First-principles data

With r²SCAN, we obtain for SrCa3Ga2 in Pmc21 an imaginary part of the interband dielectric function at 3 eV of 5.3 and an imaginary part of the interband dielectric function at 5 eV of 2.9.

Calculations on NbRe in Pm-3m, #221 with r²SCAN yield an imaginary part of the interband dielectric function at 0.5 eV of 17, an imaginary part of the interband dielectric function at 0.75 eV of 17, an imaginary part of the interband dielectric function at 1 eV of 21, an imaginary part of the interband dielectric function at 1.25 eV of 52, an imaginary part of the interband dielectric function at 1.5 eV of 67 and an imaginary part of the interband dielectric function at 2 eV of 28.

Calculations on Ta5GaP2 in I4/mcm, #140 with r²SCAN yield an imaginary part of the interband dielectric function at 3 eV of 14 and an imaginary part of the interband dielectric function at 5 eV of 13.

With r2SCAN+rVV10, we obtain for IrIn4S2 in C2/m an imaginary part of the interband dielectric function at 0.5 eV of 4.1, an imaginary part of the interband dielectric function at 0.75 eV of 15, an imaginary part of the interband dielectric function at 1 eV of 17, an imaginary part of the interband dielectric function at 1.25 eV of 14, an imaginary part of the interband dielectric function at 1.5 eV of 10 and an imaginary part of the interband dielectric function at 2 eV of 6.7.

Calculations on HfNbS4 in C2/m, #12 with r2SCAN+rVV10 yield an imaginary part of the interband dielectric function at 3 eV of 5.7 and an imaginary part of the interband dielectric function at 5 eV of 8.6.

Calculations on VMnFeIr in F-43m, #216 with r²SCAN yield an imaginary part of the interband dielectric function at 3 eV of 20 and an imaginary part of the interband dielectric function at 5 eV of 10.

Calculations on TaW2Mo3 in P4/mmm with r²SCAN yield an imaginary part of the interband dielectric function at 3 eV of 23 and an imaginary part of the interband dielectric function at 5 eV of 22.

With r²SCAN, we obtain for rutile-type IrO2 an imaginary part of the interband dielectric function at 3 eV of 1.9 and an imaginary part of the interband dielectric function at 5 eV of 4.8.

With r²SCAN, we obtain for Nb4C3P in P63/mmc, #194 an imaginary part of the interband dielectric function at 3 eV of 14 and an imaginary part of the interband dielectric function at 5 eV of 11.

With r²SCAN, we obtain for Rh2PtSn2 in Cmc21 an imaginary part of the interband dielectric function at 0.5 eV of 61, an imaginary part of the interband dielectric function at 0.75 eV of 35, an imaginary part of the interband dielectric function at 1 eV of 29, an imaginary part of the interband dielectric function at 1.25 eV of 28, an imaginary part of the interband dielectric function at 1.5 eV of 23 and an imaginary part of the interband dielectric function at 2 eV of 21.

Calculations on Y2PtAl8 in P4/mmm, #123 with r²SCAN yield an imaginary part of the interband dielectric function at 3 eV of 19 and an imaginary part of the interband dielectric function at 5 eV of 9.0.

Calculations on D022 HfAl3 in I4/mmm, #139 with r²SCAN yield an imaginary part of the interband dielectric function at 0.5 eV of 15, an imaginary part of the interband dielectric function at 0.75 eV of 20, an imaginary part of the interband dielectric function at 1 eV of 15, an imaginary part of the interband dielectric function at 1.25 eV of 12, an imaginary part of the interband dielectric function at 1.5 eV of 14 and an imaginary part of the interband dielectric function at 2 eV of 21.

Calculations on Ta2Mo3 in P4/mmm with r²SCAN yield an imaginary part of the interband dielectric function at 0.5 eV of 44, an imaginary part of the interband dielectric function at 0.75 eV of 32, an imaginary part of the interband dielectric function at 1 eV of 29, an imaginary part of the interband dielectric function at 1.25 eV of 33, an imaginary part of the interband dielectric function at 1.5 eV of 27 and an imaginary part of the interband dielectric function at 2 eV of 20.

Calculations on CuAuTe2 in C2/m with r2SCAN+rVV10 yield an imaginary part of the interband dielectric function at 3 eV of 8.2 and an imaginary part of the interband dielectric function at 5 eV of 9.2.

Calculations on VMo4Si3 in I4/mcm, #140 with r²SCAN yield an imaginary part of the interband dielectric function at 0.5 eV of 103, an imaginary part of the interband dielectric function at 0.75 eV of 83, an imaginary part of the interband dielectric function at 1 eV of 50, an imaginary part of the interband dielectric function at 1.25 eV of 44, an imaginary part of the interband dielectric function at 1.5 eV of 35 and an imaginary part of the interband dielectric function at 2 eV of 24.

With r²SCAN, we obtain for HfRh3Zn2 in P-3m1, #164 an imaginary part of the interband dielectric function at 0.5 eV of 32, an imaginary part of the interband dielectric function at 0.75 eV of 32, an imaginary part of the interband dielectric function at 1 eV of 31, an imaginary part of the interband dielectric function at 1.25 eV of 28, an imaginary part of the interband dielectric function at 1.5 eV of 24 and an imaginary part of the interband dielectric function at 2 eV of 20.